Calculated properties

When Zr2MnIn [P4/mmm, No. 123] (P = 7.5 GPa) is calculated with HSE06 hybrid DFT, the net magnetic moment μ is 0.60 μB per atom.